Computed values

Crystal  Symmetry  Method  Bulk modulus B [GPa]  expt.
YLuSi2O7  C2, monoclinic  PBEsol  148  -
Al2NP  R3m  r²SCAN+rVV10  124  -
PdPtS2  Pmm2, orthorhombic  PET-OMAD-S (machine-learned potential)  116  -
zinc blende CdS  F-43m, cubic  PBEsol+D3(BJ)  73  CdS (P63mc): bulk modulus 64.3 GPa
La2YH6F3  R-3m, rhombohedral  SevenNet-l3i5 (machine-learned potential)  91  -
Fe6ZnHgC2  Fm-3m  MACE-MPA-0 (machine-learned potential)  222  -
Cd2Mg3ZnO6  Cm, monoclinic  MACE-MPA-0 (machine-learned potential)  99  -
ordered PbTe0.5S0.5  P4/mmm, tetragonal  PET-OMat-S (machine-learned potential)  47  -
3C-SiC  -  MACE-MPA-0 (machine-learned potential)  217  bulk modulus 211 GPa (B3, derived from elastic constants)
CuNiRh4S8  F-43m, cubic  PET-OMat-S (machine-learned potential)  112  -
zinc-blende CdTe  F-43m  bond-order (force field)  37  bulk modulus 42.5 GPa (zincblende, ultrasonic)
ordered Zn0.25Cd0.25Hg0.5S0.75Se0.25  Pmm2, orthorhombic  Stillinger-Weber (force field)  64  -